Simulation summary

According to TASK, Si on C's site near the interface of SiO2 on 4H-SiC(11-20) (2.0 Å into the 4H-SiC from interface 2, at a site bonded to 4 Si) (remark: one site in one model; shallow levels aren't counted; includes a wider rearrangement of the stack; its depth differs with its charge) has a thermodynamically stable charge state with EF at the 4H-SiC valence band maximum of 2 e and a lowest-formation-energy charge state at the 4H-SiC conduction band minimum of 0.00 e.